Computed values

Q: What does r2SCAN+rVV10 give for one triplet O2 molecule in a-TiO2 (at one cell's lowest site, centred 2.49 Å from the nearest atom of the undisturbed glass, closest contact O to O 2.69 Å, at rest) (remark: a learned potential made the glass; the search can miss sites where the gas takes an electron or reacts)?
A: The net AIM charge on the molecule is -0.05 e, the ratio of the molecule's spin magnetic moment to its gas-phase value is 0.98, the guest molecule bond length is 1.225 Å, the max. atomic displ. (host atoms) is 0.19 Å and the strain energy E_strain of the host glass is 0.10 eV.

Q: What does HSE06//r2SCAN+rVV10 give for Si(100)-p(2×2) + 6.8 HCl/nm², adsorbed on the bare buckled-dimer surface (1.18 nm² cell) (remark: a rebuilt layer, which a real surface needn't reach; r2SCAN+rVV10 missed its lab check on level shifts)?
A: The vacuum level shift relative to the unmodified surface, referenced to the electrostatic potential deep in the slab is 0.41 eV.